According to WC, Hf6ZrTiN8 (Fm-3m) (remark: doubtful: it includes the strain energy of another functional's geometry) has an alloy formation enthalpy from the Pm-3m parent compounds Hf3ZrN4 and Hf3TiN4 of -2.016 meV per atom.